Calculated properties

compound  symmetry  case  functional  computed smallest direct gap [eV]
AlB3N3P  Imm2  at 4.5 GPa  HSE06@PBE  2.887